{"formula": "LaNaCsCl5", "sg": "C2/c, No. 15", "xc": "DFT-HSE06", "calculated least direct gap [eV]": 6.37, "calculated band gap with spin-orbit coupling [eV]": 6.24}
{"formula": "Ga2Zn2Au3", "sg": "C2/m, No. 12", "xc": "DFT-r2SCAN", "states at Fermi level with spin-orbit coupling [per eV per atom]": 0.30}